- CoPt5 [Cmmm, orthorhombic]: r²SCAN density of states within about 0.2 eV of the Fermi level 0.923 states/eV per atom, spin polarisation near the Fermi level -12.53 %, largest spin moment on one atom 2.327 μB
- Ta3NbMo2 [P4/mmm], (110) surface, 9.1 Å film: HSE density of states within about 0.2 eV of the Fermi level 0.750 states/eV per atom
- (110) AgMg3Sr4 surface [P4/mmm, tetragonal], 5.7 Å film: HSE (remark: doubtful) density of states within about 0.2 eV of the Fermi level 0.824 states/eV per atom
- TaNbW2 [P4/mmm]: r²SCAN+SOC density of states within about 0.2 eV of the Fermi level 0.717 states/eV per atom, mean Fermi velocity 6.240 10⁵ m/s
- (11-20) AsBaGe surface [P-6m2, hexagonal], 9.2 Å film: LDA density of states within about 0.2 eV of the Fermi level 0.375 states/eV per atom
- (100) CaGa4 surface [I4/mmm, tetragonal], 13.0 Å film: r²SCAN density of states within about 0.2 eV of the Fermi level 0.274 states/eV per atom
- Zr4IrGa [I422], (100) surface, 16.5 Å film: optB88-vdW density of states within about 0.2 eV of the Fermi level 1.054 states/eV per atom
- (100) RhSi2Ti2 surface [C2/m, monoclinic], 8.6 Å film: r²SCAN density of states within about 0.2 eV of the Fermi level 0.639 states/eV per atom
- Zr2Ta2MoC5 [Imm2], (010) surface, 6.8 Å film: r²SCAN+rVV10 density of states within about 0.2 eV of the Fermi level 0.312 states/eV per atom
- Ag4AlZn5 [P4/mmm, tetragonal]: HISS density of states within about 0.2 eV of the Fermi level 0.243 states/eV per atom
- (110) Mo4Ta5W surface [P4/mmm, tetragonal], 6.8 Å film: GGA-PBEsol (remark: doubtful) density of states within about 0.2 eV of the Fermi level 1.012 states/eV per atom
- AsCCr3 [Cmcm, orthorhombic]: GGA-PBEsol (remark: not the ground state; doubtful: it relaxed to a cell whose proportions differ from the given one's by over 8%) density of states within about 0.2 eV of the Fermi level 1.001 states/eV per atom, spin polarisation near the Fermi level -6.54 %, largest spin moment on one atom 0.545 μB
- (100) CoNi2Pt surface [I4/mmm, tetragonal], 3.6 Å film: optB88-vdW density of states within about 0.2 eV of the Fermi level 1.532 states/eV per atom, spin polarisation near the Fermi level -68.68 %, largest spin moment on one atom 1.959 μB
- (101) Sb2SiV4 surface [I4/mcm, tetragonal], 10.5 Å film: GAM density of states within about 0.2 eV of the Fermi level 0.985 states/eV per atom
- Nb6Mo5Mn [Immm], (001) surface, 20.2 Å film: GGA-PBEsol density of states within about 0.2 eV of the Fermi level 0.733 states/eV per atom
- (001) Ta10W surface [C2/m, monoclinic], 18.5 Å film: GGA-PBEsol density of states within about 0.2 eV of the Fermi level 1.240 states/eV per atom